First-principles data

## a-La2O3-Al2O3-ZrO2-HfO2 (17.4 mol% ZrO2, 13 mol% Al2O3 and 8.7 mol% HfO2, balance La2O3)
r²SCAN with HSE06's shift results
remark: a learned potential made the glass
theoretical Tauc gap: 5.24 eV
refractive index at 633 nm: 2.039